N12 gives Co4Hf2SiGe3 in Amm2 an enthalpy of formation of -0.7 eV/atom. DFT-r2SCAN gives the point defect Cs_Rb in tetragonal Rb2ZrBr6 in #87 (1 in 8) a ΔE_sub of -0.2 eV. DFT-r2SCAN gives the point defect Cu_Zn (site 1 of 2) in orthorhombic Mg3CdZn2O6 in #25 (1 in 8) a lattice parameter a of 3.306 angstrom, a lattice parameter b of 3.306 angstrom, a length of lattice vector c of 13.69 angstrom, a mean distance between the dopant and its 4 nearest neighbours of 1.969 angstrom and a per-atom volume change ΔV/V_0 of -0.115 %. DFT-r2SCAN gives the neutral point defect Ag_In in trigonal Au4Ag5InSn2 in #156 (48-atom cell) a DOS within ~0.4 eV of E_F of 0.304 states/eV per atom. DFT-PBEsol predicts that the point defect P_Te (4-fold site) in orthorhombic CsGdZnTe3 in #63 (1 in 18) has a cell spin magnetic moment of 41 μB and a maximum atom-resolved spin moment of 6.926 μB. SevenNet-l3i5 (machine-learned potential) predicts that monoclinic Nb2SnO6 in #12 has a bulk modulus of 87 GPa. PET-MAD-S 1.6 (machine-learned potential) gives tetragonal Ta5Mo4Pt in #123 an enthalpy of formation of -0.3 eV/atom. BLYP gives the (100) surface of Ta3W2Mo3 in Immm (4.8 Å film) a DOS within ~0.2 eV of E_F of 1.256 states/eV per atom. r2SCAN+rVV10 gives the (11-20) surface plane of trigonal MoZnInF6 in #149 (11.0 Å film) a net spin moment of 0.3 μB/atom. DFT (LDA) predicts that a (110)-oriented film of AuAg6Zn2 (about 11 Å thick (on the ordered crystal's own axes), with In for the outermost Ag) has a DOS within ~0.2 eV of E_F of 0.317 states/eV per atom. r2SCAN+SOC gives orthorhombic BaSi in #62 a DOS within ~0.4 eV of E_F of 0.352 states/eV per atom. PBEsol+D3 gives the (110) surface plane of monoclinic Rb3BAs2 in #15 (19.5 Å film) a calculated electronic band gap of 1.2 eV.